Calculated properties

When an O atom (bonded to 1 In, 1 Ga and 2 Zn at 2.00 to 2.36 Å) in amorphous InGaZnO4 (cooled at 3 K/ps) (defect-free, quenched sample 3) is calculated with r2SCAN with semicore states (remark: such values missed their lab check; a learned potential made the glass), the ¹⁷O quadrupolar coupling constant C_Q is 2.35 MHz.